Computed values

optB88-vdW//r2SCAN+rVV10 predicts that HfCl4 adsorbed on a full inhibitor layer of CF3C2H4SH (bound by CF3C2H4SH + OH* → C3H4SF3* + H2O; 3.3 per nm²), less one molecule per cell, on a-HfO2 with an OH site density of 6.7 sites/nm² (in-plane cell area 1.19 nm²) (remark: not checked against measurements; one patch of a glass that a learned potential made) has a molecular adsorption energy (negative if bound) of -1.53 eV.
r2SCAN+rVV10 predicts that H2 adsorbed on a full inhibitor layer of benzenethiol (bound by PhSH → C6H5S* + ½ H2; 2.0 per nm²) on clean W(110) surface (in-plane cell area 1.48 nm²) (remark: this method missed its lab check on layers' densities and losses) has a molecular adsorption energy (negative if bound) of -0.07 eV.
r2SCAN+rVV10 predicts that bis(ethylcyclopentadienyl)ruthenium adsorbed on a full inhibitor layer of octylphosphonic acid (bound by OctPO3H2 → PC8H18O3* + ½ H2; 5.0 per nm²) on bare TiN(100) surface (in-plane cell area 1.78 nm²) (remark: not checked against measurements; its electronic state is in doubt) has a molecular adsorption energy (negative if bound) of -0.62 eV.
rev-vdW-DF2//r2SCAN+rVV10 predicts that triisobutylaluminium adsorbed on a full inhibitor layer of butanethiol (bound by BuSH → C4H9S* + ½ H2; 5.7 per nm²) on clean Ru(0001) surface (in-plane cell area 1.57 nm²) (remark: not checked against measurements) has a molecular adsorption energy (negative if bound) of -0.61 eV.